DFT results

Q: What does DFT-r2SCAN give for a neutral vacant Pt site (Va_Pt) in Pt2GeSn (Pmmn) (32-atom cell, μi = μi(pure element))?
A: The E_form is 1.27 eV.

Task: estimate the DFT-r2SCAN result for a neutral Ir vacancy (next to 10 Ir and 2 V) in VIr7 (Fm-3m) (32-atom cell, Ir-rich).
Answer: E_form 2.46 eV

Q: What does DFT-r2SCAN give for a neutral F self-interstitial (F_i) in KRb4F5 (Immm) (30-atom cell, μi = μi(pure element))?
A: The E_form is 0.31 eV.

Q: What does PBEsol+D3(BJ) give for a neutral In self-interstitial (In_i) in GaInZnSe3Te (P1) (35-atom cell, μi = μi(pure element)) (remark: doubtful: it includes the strain energy of another functional's geometry)?
A: The E_form is 1.48 eV.

Task: estimate the SOGGA result for a neutral vacant N site (Va_N) (site 1 of 5) in W2Ta3N5 (Amm2) (50-atom cell, μi = μi(pure element)) (remark: doubtful: it includes the strain energy of another functional's geometry).
Answer: E_form 2.62 eV

Q: What does SevenNet-l3i5 (machine-learned potential) give for a neutral vacant B site (Va_B) in PtNbB (Cmcm) (30-atom cell, μi = μi(pure element))?
A: The E_form is 1.83 eV.

Q: What does r²SCAN+D3(BJ)-ATM give for a neutral vacant Pt site (Va_Pt) (site 2 of 4) in Pt4VSSe9 (P3m1) (45-atom cell, μi = μi(pure element)) (remark: doubtful: it includes the strain energy of another functional's geometry)?
A: The E_form is 3.59 eV.

Q: What does DFT-HSE06 give for a neutral vacant Pd site (Va_Pd) (next to 9 Pd and 3 Zn) in ZnPd5 (P-62m) (Pd-rich environment, 36 atoms per supercell) (remark: doubtful: it includes the strain energy of another functional's geometry)?
A: The E_form is 1.00 eV.

Task: estimate the DFT-PBEsol result for a neutral S-on-Pt antisite (S_Pt) (site 2 of 3) in Pt3SnS4Se4 (P3m1) (48-atom cell, μi = μi(pure element)) (remark: doubtful: it includes the strain energy of another functional's geometry).
Answer: E_form 1.53 eV

Task: estimate the MACE-MPA-0 (machine-learned potential) result for a neutral vacant Li site (Va_Li) in RhLiNa2H6 (Fm-3m) (40-atom cell, μi = μi(pure element)).
Answer: E_form 1.19 eV

Task: estimate the vdW-DF2 result for a neutral vacant Al site (Va_Al) in AlZn2MgCa (I-4m2) (25-atom cell, μi = μi(pure element)) (remark: doubtful: it includes the strain energy of another functional's geometry).
Answer: E_form 1.02 eV

Q: What does DFT-HSE06 give for a neutral Zn-on-Mg antisite (site 4 of 4) in Mg4CdZn3O8 (P3m1) (48-atom cell, from the pure elements) (remark: doubtful: it includes the strain energy of another functional's geometry)?
A: The E_form is 2.30 eV.

Q: What does r²SCAN+D4 give for a neutral H interstitial (H_i) in ZnAg2Ca3 (Cmmm) (24-atom cell, μi = μi(pure element))?
A: The E_form is -0.46 eV.

Task: estimate the DFT-r2SCAN result for a neutral B interstitial (B_i) in InIr7 (Fm-3m) (Ir-rich environment, 32 atoms per supercell) (remark: doubtful).
Answer: E_form 0.90 eV

Task: estimate the DFT-HSE06 result for a neutral vacant O site (Va_O) (site 3 of 3) in Al4CaSrO8 (Imm2) (42-atom cell, μi = μi(pure element)).
Answer: E_form 6.30 eV

Q: What does DFT-HSE06 give for a neutral Ni self-interstitial (Ni_i) in Co2NiTe4 (I41/amd) (28-atom cell, μi = μi(pure element)) (remark: doubtful: it includes the strain energy of another functional's geometry)?
A: The E_form is 0.26 eV.

Q: What does MACE-MPA-0 (machine-learned potential) give for a neutral Cu self-interstitial (Cu_i) in InCuTe2 (R3m) (28-atom cell, μi = μi(pure element))?
A: The E_form is 0.64 eV.

Q: What does DFT-PBEsol give for a neutral vacant Ta site (Va_Ta) in Ta4Sr3O12 (Im-3) (38-atom cell, μi = μi(pure element))?
A: The E_form is 6.33 eV.

Task: estimate the SevenNet-0 (machine-learned potential) result for a neutral Ga vacancy in Hf4GaN2 (P21/m) (28-atom cell, from the pure elements).
Answer: E_form 1.42 eV

Task: estimate the DFT-PBEsol result for a neutral vacant Pt site (Va_Pt) (site 1 of 4) in ZnPt8Sr3 (Cm) (36-atom cell, μi = μi(pure element)) (remark: doubtful: a reported test of magnetic order or of stability may not show what is said of it).
Answer: E_form 1.52 eV

Q: What does DFT (LDA) give for a neutral Cu interstitial in La2PoH4 (R-3m) (49-atom cell, from the pure elements) (remark: doubtful: it includes the strain energy of another functional's geometry)?
A: The E_form is 1.26 eV.

Task: estimate the PET-MAD-S 1.6 (machine-learned potential) result for a neutral vacant Sr site (Va_Sr) in AlZn4Sr2Ge3 (P-4m2) (30-atom cell, μi = μi(pure element)).
Answer: E_form 3.13 eV

Task: estimate the SG4 result for a neutral Sn interstitial in Ca3Sn (P63/mmc) (24-atom cell, Sn-rich) (remark: doubtful: it includes the strain energy of another functional's geometry).
Answer: E_form -0.27 eV

Task: estimate the PET-MAD-S 1.6 (machine-learned potential) result for a neutral vacant La site (Va_La) in AgPdLa2Ge2 (P-6m2) (24-atom cell, μi = μi(pure element)).
Answer: E_form 4.45 eV

Q: What does DFT-HSE06 give for a neutral Ta-on-Mo antisite (Ta_Mo) in CrMoTa4 (P4/mmm) (24-atom cell, μi = μi(pure element)) (remark: doubtful: it includes the strain energy of another functional's geometry)?
A: The E_form is 0.88 eV.

Task: estimate the BEEF-vdW result for a neutral vacant Pd site (Va_Pd) in CuPdV3 (I4mm) (25-atom cell, μi = μi(pure element)) (remark: doubtful: it includes the strain energy of another functional's geometry).
Answer: E_form 1.66 eV

Task: estimate the DFT-PBEsol result for a neutral vacant P site (Va_P) (next to 2 Os and 2 P) in alpha-OsP4 (P-rich environment, 30 atoms per supercell).
Answer: E_form 3.55 eV

Task: estimate the DFT-PBEsol result for a neutral Ag-on-Ge antisite (Ag_Ge) in InAgGeO4 (I-4) (28-atom cell, μi = μi(pure element)).
Answer: E_form 6.92 eV

Q: What does r²SCAN+rVV10 give for a neutral Fe-on-Rh antisite (Fe_Rh) (site 2 of 5) in Rh14FeCr (P4/mmm) (32-atom cell, μi = μi(pure element)) (remark: doubtful: it includes the strain energy of another functional's geometry)?
A: The E_form is -0.38 eV.

Q: What does WC give for a neutral vacant Cl site (Va_Cl) in antarcticite (CaH12O6Cl2) (42-atom cell, μi = μi(pure element)) (remark: doubtful: it includes the strain energy of another functional's geometry)?
A: The E_form is 4.28 eV.

Q: What does DFT-PBEsol give for a neutral vacant Sr site (Va_Sr) (3-fold site) in Sr2HgPBi (P21/m) (30-atom cell, μi = μi(pure element)) (remark: doubtful: it relaxed to a cell whose proportions differ from the given one's by over 8%)?
A: The E_form is 4.11 eV.

Q: What does PET-OMat-S (machine-learned potential) give for a neutral vacant Br site (Va_Br) (site 1 of 2) in PbIn2CaBr6 (R3) (30-atom cell, μi = μi(pure element))?
A: The E_form is 2.93 eV.